Computed values

tungsten hafnium molybdenum sulfide W2HfMoS8 in #156 / rVV10 / average volume per atom: 19.5 Å³/atom
potassium lithium magnesium selenide KLiMgSe2 in #119 / QSGW / calculated direct band gap: 4.844 eV
La-Cu-Al-Ga compound LaCuAl2Ga in #107, -3% (001) biaxial strain / r2SCAN meta-GGA / average volume per atom: 18.7 Å³/atom
TaGe2 in P4/nmm / PBEsol+SOC (remark: doubtful: it includes the strain energy of another functional's geometry) / enthalpy of formation: -0.21 eV/atom
sodium rubidium telluride NaRbTe in #189 / DFT (PBEsol) / average volume per atom: 39.3 Å³/atom
silver scandium indium telluride Ag3ScIn2Te6 in #5 / r2SCAN-L (remark: doubtful) / reciprocal of the direction-averaged inverse hole effective mass: 0.479 m_e
ScInSb2Se6 in #160 / optB88-vdW (remark: doubtful: the gap is so narrow that the bands may be inverted) / reciprocal of the direction-averaged inverse hole effective mass: 0.465 m_e
Mo-Ru-Cu compound Mo3Ru2Cu3 in #115 / rev-vdW-DF2 / density of states within about 0.2 eV of the Fermi energy: 0.827 states/eV per atom
tantalum niobium germanide Ta2NbGe2 in #127 / PET-OMAD-S (machine-learned potential) / elastic stiffness c44: 108.4 GPa / Poisson's ratio ν_H in the Hill approximation: 0.291 / polycrystalline P-wave velocity: 4.971 km/s / isotropic aggregate V_S: 2.697 km/s / Debye temperature (elastic): 353.5 K
scandium indium aluminum nitride Sc4In2AlN7 in #160 / r2SCAN meta-GGA / reciprocal of the direction-averaged inverse hole effective mass: 0.543 m_e
vanadium iron cobalt germanide VFeCoGe in #216 / PBEsol+SOC / calculated bandgap: 0.00 eV
ordered Rb0.5K0.5TlCu2Te2 in #12 / r2SCAN meta-GGA (remark: doubtful) / conduction-band effective mass: 0.40 m_e
tin zinc sulfide SnZnS2 in #164 / DFT (PBEsol) (remark: without LO-TO splitting) / maximum zone-center phonon frequency (no LO-TO splitting): 248 cm⁻¹
ordered Al2Se1.5S1.5 in #8 / r2SCAN+D4 (remark: doubtful: it includes the strain energy of another functional's geometry) / mixing energy relative to Al2Se3 and Al2S3 in the P3m1 structure: 12.05 meV/atom
Na3Ba2CaP2As in Amm2 / DFT (PBEsol) / reciprocal of the direction-averaged inverse hole effective mass: 0.334 m_e / shear modulus (VRH average): 25.74 GPa / Hill Young's modulus E_H: 62.86 GPa / Poisson's ratio ν_H in the Hill approximation: 0.221 / polycrystalline P-wave velocity: 4.428 km/s
Hg2MoWO8 in C2 / DFT (PBEsol) / one-third of the trace of the high-frequency dielectric tensor: 5.361 / mean long-wavelength refractive index: 2.315
Ge4Si3C in #156 / DFT-LDA / calculated bandgap: 0.00 eV
Ir in #139 / DFT-LDA / density of states within about 0.2 eV of the Fermi energy: 1.141 states/eV per atom / average band velocity magnitude at E_F: 6.753 10⁵ m/s
scandium gallium aluminum nitride ScGaAlN3 in #107, external pressure of 5 GPa / DFT-LDA / calculated bandgap: 0.60 eV
SiCl4 in #121 / HSE06+BSE / E_b (lowest direct exciton): 2.877 eV / lowest optically allowed excitonic transition energy: 5.519 eV / n at 589 nm including e–h interaction: 1.665
Ta3NbW2C3 in P3m1 / r2SCAN meta-GGA / average volume per atom: 13.4 Å³/atom
BiAsTe in #12, external pressure of 1 GPa / rev-vdW-DF2 / average volume per atom: 31.8 Å³/atom
xenotime YPO4 / DFT (PBEsol) / shear modulus (VRH average): 63.94 GPa / Hill Young's modulus E_H: 167.5 GPa / elastic stiffness c11: 271.4 GPa / elastic stiffness c12: 31.39 GPa / elastic stiffness c13: 97.74 GPa / elastic stiffness c33: 364.2 GPa
Mg2SeTe in I-42d, at 1.5 GPa / r2SCAN meta-GGA / volume strain ε_V: -3.165 %
KGaGeSe2S2 in #5 / AK13 / one-third of the trace of the high-frequency dielectric tensor: 4.315 / mean long-wavelength refractive index: 2.077
ordered GeTe0.5Se0.5 in #6 / DFT (PBEsol) (remark: doubtful: differences from other cells or methods may come from unequal k-meshes, smearings or other settings) / α_V/3 (300 K): 14.03 10⁻⁶/K / Grüneisen γ(300 K): 1.095
zinc cadmium tin oxide ZnCdSn3O8 in #8 / r2SCAN+D3(BJ)-ATM / one-third of the trace of the high-frequency dielectric tensor: 3.950 / mean long-wavelength refractive index: 1.987
Sr3Ga3Ge2SbO14 in #150, +1.5% (0001) biaxial strain / r2SCAN+D3(BJ) / calculated bandgap: 3.87 eV
thorium osmium hydride ThOsH6 in #166, external pressure of 2 GPa / HSE06 hybrid DFT (remark: without LO-TO splitting) / maximum zone-center phonon frequency (no LO-TO splitting): 2141 cm⁻¹
scandium tin carbide Sc3SnC in #221 / PET-OMAD-S (machine-learned potential) / average volume per atom: 18.0 Å³/atom
RbKSe in P42/mmc / DFT (PBEsol) / static dielectric constant: 6.5
La2Zn2GeIn in #38 / HSE06 hybrid DFT / density of states within about 0.4 eV of the Fermi energy: 0.523 states/eV per atom